When BAs (F-43m) at 6.25% Mg occupancy of the B site (2.3×10²¹ Mg atoms per cm³) (periodic array of neutral dopants, at the undoped r2SCAN lattice, no spin-orbit coupling) is calculated with r2SCAN meta-GGA (remark: the same calculation in HSE06 missed its lab check), the calculated Δ(EC − EV) on doping for the host-like band edges is -0.251 eV.

We ran HSE06 on r2SCAN geometries on wurtzite-phase CdSe (P6_3mc) with an Ga concentration of 4.9×10²⁰ cm⁻³ (2.78% of the Cd sites) (periodic array of neutral dopants, at the undoped r2SCAN+rVV10 lattice, no spin-orbit coupling) (remark: this method missed its lab check) and found that its calculated Δ(EC − EV) on doping for the host-like band edges is -0.120 eV.

We ran TASK on r2SCAN geometries on InGaZnO4 (R3m) with Br on 2.78% of the O sites (1.4×10²¹ cm⁻³) (crystal with Ga and Zn in separate layers, periodic array of neutral dopants, site beside 1 Ga and 3 Zn, at the undoped r2SCAN lattice, site symmetry m, no spin-orbit coupling) (remark: the same calculation in HSE06 missed its lab check) and found that its calculated Δ(EC − EV) on doping for the host-like band edges is 0.105 eV.

When rutile GeO₂:W (P42/mnm) with W_Ge on 4.17% of Ge sites, 1.5×10²¹ cm⁻³ (periodic array of neutral dopants, at the undoped r2SCAN lattice, site symmetry mmm, no spin-orbit coupling) is calculated with r2SCAN meta-GGA (remark: the same calculation in HSE06 missed its lab check; another form is close in energy, and other methods may prefer it; dopant states pin the Fermi level, so the carrier count is an estimate), the calculated Δ(EC − EV) on doping for the host-like band edges is 0.203 eV.

When InAlP2 (P-4m2) with Se on 6.25% of the P sites (1.4×10²¹ cm⁻³) (ordered alloy, periodic array of neutral dopants, at the undoped r2SCAN lattice, no spin-orbit coupling) is calculated with TASK on r2SCAN geometries (remark: the same calculation in HSE06 missed its lab check; the band edge that is followed isn't the host's outermost in this method), the calculated Δ(EC − EV) on doping for the host-like band edges is -0.014 eV.

When ZnTe (F-43m) at 6.25% Li occupancy of the Zn site (1.1×10²¹ Li atoms per cm³) (periodic array of neutral dopants, at the undoped r2SCAN+rVV10 lattice, no spin-orbit coupling) is calculated with TASK on r2SCAN geometries (remark: the same calculation in HSE06 missed its lab check), the calculated Δ(EC − EV) on doping for the host-like band edges is 0.099 eV.

When AlSb (F-43m) with Ge on 6.25% of the Sb sites (1.1×10²¹ cm⁻³) (periodic array of neutral dopants, at the undoped r2SCAN+rVV10 lattice, no spin-orbit coupling) is calculated with r2SCAN meta-GGA (remark: the same calculation in HSE06 missed its lab check), the calculated Δ(EC − EV) on doping for the host-like band edges is -0.046 eV.

We ran r2SCAN meta-GGA on La-doped InGaZnO₄ (R3m, 11.1% of Ga sites substituted, 1.4×10²¹ cm⁻³) (crystal with Ga and Zn in separate layers, periodic array of neutral dopants, at the undoped r2SCAN lattice, no spin-orbit coupling) (remark: the same calculation in HSE06 missed its lab check) and found that its calculated Δ(EC − EV) on doping for the host-like band edges is 0.130 eV.

We ran r2SCAN meta-GGA on Be-substituted AlSb (F-43m, 1.56% Be occupancy on the Al site, 2.7×10²⁰ cm⁻³) (periodic array of neutral dopants, at the undoped r2SCAN+rVV10 lattice, no spin-orbit coupling) (remark: the same calculation in HSE06 missed its lab check) and found that its calculated Δ(EC − EV) on doping for the host-like band edges is -0.015 eV.

We ran LAK on r2SCAN geometries on In2O3 (Ia-3) with La on 1.56% of the In sites (4.8×10²⁰ cm⁻³) (periodic array of neutral dopants, site beside 6 O, at the undoped r2SCAN lattice, site symmetry 2, no spin-orbit coupling) (remark: the same calculation in HSE06 missed its lab check; another form is close in energy, and other methods may prefer it) and found that its calculated Δ(EC − EV) on doping for the host-like band edges is 0.067 eV.

When I-substituted ZnTe (F-43m, 3.12% I occupancy on the Te site, 5.6×10²⁰ cm⁻³) (periodic array of neutral dopants, at the undoped r2SCAN+rVV10 lattice, no spin-orbit coupling) is calculated with HSE06 on r2SCAN geometries (remark: this method missed its lab check), the calculated Δ(EC − EV) on doping for the host-like band edges is -0.016 eV.

We ran r2SCAN meta-GGA on InP (F-43m) at 6.25% Al occupancy of the In site (1.2×10²¹ Al atoms per cm³) (periodic array of neutral dopants, at the undoped r2SCAN+rVV10 lattice, no spin-orbit coupling) (remark: the same calculation in HSE06 missed its lab check) and found that its calculated Δ(EC − EV) on doping for the host-like band edges is 0.064 eV.

When hexagonal SiC (4H, P6₃mc) containing 7.6×10²⁰ Se atoms/cm³ in place of 1.56% of the Si atoms (periodic array of neutral dopants, site beside 4 C (quasi-cubic), at the undoped r2SCAN lattice, site symmetry 3m, no spin-orbit coupling) is calculated with HSE06 on r2SCAN geometries (remark: not checked against measurements; another form is close in energy, and other methods may prefer it; other states lie between the host-like edges), the calculated Δ(EC − EV) on doping for the host-like band edges is -0.087 eV and the calculated bandgap from the top of the filled bands to the bottom of the empty bands in the doped cell, on the sampled k-mesh is 0.874 eV.

When Si3Ge (P-4m2) with Bi on 3.12% of the Ge sites (3.8×10²⁰ cm⁻³) (ordered alloy, periodic array of neutral dopants, at the undoped r2SCAN lattice, no spin-orbit coupling) is calculated with HSE06 on r2SCAN geometries (remark: this method missed its lab check), the calculated Δ(EC − EV) on doping for the host-like band edges is -0.145 eV.

We ran TASK on r2SCAN geometries on MgZnO2 (Pmc21) with In on 12.5% of the Mg sites (2.6×10²¹ cm⁻³) (ordered alloy, periodic array of neutral dopants, at the undoped r2SCAN lattice, no spin-orbit coupling) (remark: the same calculation in HSE06 missed its lab check) and found that its calculated Δ(EC − EV) on doping for the host-like band edges is -0.674 eV.

We ran LAK on r2SCAN geometries on Sn-substituted InSb (F-43m, 6.25% Sn occupancy on the In site, 9.0×10²⁰ cm⁻³) (periodic array of neutral dopants, at the undoped r2SCAN+rVV10 lattice, no spin-orbit coupling) (remark: the same calculation in HSE06 missed its lab check) and found that its calculated Δ(EC − EV) on doping for the host-like band edges is -0.119 eV.